## Ag1 Ca1 Cu1 Sn2 (#119)
r²SCAN results
field gradient Vzz (Ca): 0.61 ×10²¹ V/m²
field gradient's asymmetry (Ca): 0.00
quadrupole coupling size (Ca): 0.603 MHz
highest NQR line (Ca): 0.129 MHz
field gradient Vzz (Cu): -0.19 ×10²¹ V/m²
field gradient's asymmetry (Cu): 0.00

## O12 Pt1 Y6 (#148)
r²SCAN results
field gradient Vzz (Y): -13.1 ×10²¹ V/m²
field gradient's asymmetry (Y): 0.30